formula; space group; case; functional; remark; IP [eV]
MgTe3; P-421m; (100) surface, 7.8 Å film; r²SCAN; doubtful: the cells may differ in a second way, such as a distortion that only some of them made, so their differences needn't come from the stated change; 5.55